First-principles data

Hf2Pd2Au (Cmcm) was studied in HSE06, where its calculated band gap equals 0.00 eV.

A film with its surfaces parallel to the (001) planes of Ni3La2Si2 (thickness ≈ 12 Å, indices referred to the ordered cell, Pd substituted for the outermost Ni) was studied in HSE06, where its calculated band gap equals 0.00 eV.

Within PBEsol, BiSnPd2In (C2/m) is found to have a calculated band gap of 0.00 eV.

Within HSE06, Ag3Rb3As2 (R-3m) is found to have a calculated band gap of 2.00 eV.